Calculated properties

When the band of the Ge-H stretch of GeH bonded to three Si (one mode per cell) at the reacting site after the step SiH3CH3(g) → SiH2CH3* + H* (at neighbouring atoms of two dimers in one row (bare Ge and bare Ge)) on clean Si(001)-2×1 (2.4 nm² cell) is calculated with r2SCAN+rVV10 (remark: the product may have lower forms), the harmonic wavenumber is 2055 cm-1, the anharmonic wavenumber (Morse estimate) is 1974 cm-1 and the harmonic wavenumber with D in place of H is 1463 cm-1.
When a gain peak (mostly the antisymmetric Si-O stretch of O bonded to two Si) in the infrared difference spectrum (after less before, reacting groups only, field normal to the surface, 20 cm-1 line width) of the step O-H* + O-SiMe2(NMe2)* → (O)2SiMe2* + HNMe2 (earlier: SiMe2(NMe2)2 binds at O-H and loses NMe2 as HNMe2) on a-SiO2 with 4.1 surface OH sites per nm² (in-plane cell area of 1.5 nm²) is calculated with r2SCAN+rVV10 (remark: such values missed their lab check in r2SCAN+rVV10; one small patch, and a learned potential made the glass; the product may have lower forms), the harmonic wavenumber is 1046 cm-1.